Computed values

Calculations on cubic Zn13Li [Fm-3c] with DFT (r2SCAN) yield an average Bader charge of Li of 0.92 e and an average Bader charge of Zn of -0.07 e.

With DFT (r2SCAN), we obtain for ThNi2Sn2 [P4/nmm] an average Bader charge of Th of 1.75 e, an average Bader charge of Ni of -0.68 e and an average Bader charge of Sn of -0.19 e.

With DFT (r2SCAN), we obtain for hexagonal SnZr4C2Te [P-6m2] an average Bader charge of Zr of 1.65 e, an average Bader charge of Sn of -1.01 e, an average Bader charge of C of -2.22 e and an average Bader charge of Te of -1.14 e.

Calculations on K2LiIrH6 [P-3m1] with DFT (r2SCAN) yield an average Bader charge of K of 0.83 e, an average Bader charge of Li of 0.87 e, an average Bader charge of Ir of 0.01 e and an average Bader charge of H of -0.42 e.